DFT results

We ran r²SCAN+rVV10 on Re ad-cluster of 4 atoms on Ir(111) (most stable isomer lying flat on the surface) and found that its minimum Re–Re distance within the cluster is 2.36 Å, its shortest interatomic distance to Ir in the surface is 2.46 Å, its net atomic charge summed over the cluster, Bader method is 1.22 e, its net spin magnetisation of the cluster by Hirshfeld partitioning is 0.0 Bohr magnetons and its E<sub>adh</sub> (vs. isolated cluster at its as-adsorbed geometry, positive if bound) is 14.62 eV.